Simulation summary

Ti on an Al site at the Σ9 (221)[1-10] symmetric tilt grain boundary of CsCl-structured RuAl, most stable site, one solute atom per 0.80 nm² by r2SCAN meta-GGA => smallest Ti-Ru spacing around the Ti solute 2.51 Å, smallest Ti-Al spacing around the Ti solute 2.93 Å, net Bader charge of the Ti solute 1.49 e, on-site moment of the Ti solute by Hirshfeld population analysis 0.00 Bohr magnetons, site volume of the Ti solute from Voronoi tessellation 16.3 Å³